At the r²SCAN level, Er2LuC2 [P3m1] shows an enthalpy of formation of -0.50 eV/atom.
According to r²SCAN, Hf2Ag3B3 [P-3m1] has a cell volume per atom of 13.8 Å^3/atom.
According to r²SCAN, intermetallic VCu2Zn [No. 129] has a cell volume per atom of 12.6 Å^3/atom.
According to r²SCAN, Mn4BeAlB4 (manganese beryllium aluminum boride) [No. 47] has a magnetic moment per atom of 0.00 μB/atom.
According to r²SCAN, Fe8Ge2Si9 [No. 123] has a cell volume per atom of 11.6 Å^3/atom.
At the r²SCAN level, Al5N4 (aluminum nitride) [No. 156] shows a cell volume per atom of 11.2 Å^3/atom.
According to r²SCAN, the (221) surface of cubic perovskite SrCoO3 [Pm-3m] has a specific surface energy of 1.01 J/m².
At the r²SCAN+rVV10 level, (ClOF3)(ClF3) [P212121] shows an enthalpy of formation of -0.65 eV/atom.
According to r²SCAN+rVV10, FeTa2Te6 (iron tantalum telluride) [No. 12] has a cell volume per atom of 25.9 Å^3/atom.
According to r²SCAN, SnGeC [No. 147] has a volumetric mass density of 5.05 g/cm^3, an energy relative to competing phases of 48 meV atom⁻¹, a cohesive energy of 4.87 eV/atom and a density of states at the Fermi energy of 0.04 per eV per atom.
According to r²SCAN, MgSe [P4/nmm] (no spin) has an enthalpy of formation of -1.32 eV/atom. Experiment gives MgSe (rocksalt, Fm-3m) a formation enthalpy of -272.3 kJ/mol (298 K).
At the r²SCAN level, Mn22GaB6 (manganese gallium boride) [No. 225] shows a volumetric mass density of 6.96 g/cm^3, an energy relative to competing phases of 40 meV atom⁻¹, a cohesive energy of 4.01 eV/atom and a density of states at the Fermi energy of 0.45 per eV per atom.
At the r²SCAN+rVV10 level, Co2Al2S5 (cobalt aluminum sulfide) [No. 5] shows an enthalpy of formation of -0.90 eV/atom.
According to isotropic Eliashberg theory in PBEsol, TiCrAs (titanium chromium arsenide) [No. 189] has an isotropic Migdal–Eliashberg critical temperature of 0.0 K.
At the r²SCAN level, Zn3WO5 (zinc tungsten oxide) [No. 143] shows an enthalpy of formation of -1.70 eV/atom.
According to HSE06+D3, Ti8OsCu2Te (titanium osmium copper telluride) [No. 47] has a volumetric mass density of 7.50 g/cm^3 and an energy relative to competing phases of 73 meV atom⁻¹.
At the r²SCAN level, VCoB (vanadium cobalt boride) [No. 62] shows a cell volume per atom of 9.3 Å^3/atom.
At the r²SCAN level, BaSn2AsN [No. 33] shows a volumetric mass density of 5.51 g/cm^3, an energy relative to competing phases of 66 meV atom⁻¹ and a cohesive energy of 3.74 eV/atom.
At the r²SCAN+rVV10 level, LaNbSe4 (lanthanum niobium selenide) [No. 3] shows a cell volume per atom of 24.1 Å^3/atom.
According to r²SCAN, a MoMn4OsZn2C(001) slab [No. 47] has a specific surface energy of 1.67 J/m².
According to r²SCAN, K2ScIO6 [No. 225] has a volumetric mass density of 4.52 g/cm^3, an energy relative to competing phases of -41 meV atom⁻¹ and a cohesive energy of 4.23 eV/atom.
At the r²SCAN level, VTlH (vanadium thallium hydride) [No. 129] shows a volumetric mass density of 9.23 g/cm^3, an energy relative to competing phases of 47 meV atom⁻¹, a cohesive energy of 3.17 eV/atom and a density of states at the Fermi energy of 0.25 per eV per atom.
At the r²SCAN level, Nb4Ge3 (niobium germanide) [No. 15] shows an enthalpy of formation of -0.49 eV/atom.
At the r²SCAN+DMFT at 600 K with J = 0.41 eV and a fixed double counting, paramagnetic level, ZrFeSb (zirconium iron antimonide) [No. 216] (j: 0.41, double counting: fixed, bands: r2scan, kelvin: 600) shows an energy gap from paramagnetic DMFT of 0.0 eV, a DMFT long-time local moment along one axis in the paramagnetic state, maximum over sites of 0.70 μ_B and a maximum instantaneous local moment along a single axis (DMFT) of 1.66 μ_B.
According to r²SCAN+rVV10, HoMnPS [No. 14] (remark: 4f moments left out) has a magnetic moment per atom of 0.00 μB/atom.
According to r²SCAN, Mn3AlAs3 [C2221] has a magnetic moment per atom of 0.14 μB/atom.
According to r²SCAN, CaTaWC (calcium tantalum tungsten carbide) [No. 129] has an enthalpy of formation of 0.00 eV/atom.
According to HSE, Sc3RhO6 [R-3] has a theoretical smallest direct gap of 3.86 eV and a theoretical band gap with SOC of 3.85 eV.
At the r²SCAN+rVV10 level, AgAsSe3 [No. 61] shows a theoretical band-gap energy of 0.69 eV.
At the r²SCAN level, intermetallic HfZn3 [No. 74] shows a cell volume per atom of 16.0 Å^3/atom.
According to r²SCAN+U, NiSc2O5 (nickel scandium oxide) [No. 12] has a volumetric mass density of 4.21 g/cm^3 and an energy relative to competing phases of 282 meV atom⁻¹.
According to HSE, Na2CdZrO4 (sodium cadmium zirconium oxide) [No. 13] has a magnetic moment per atom of 0.00 μB/atom.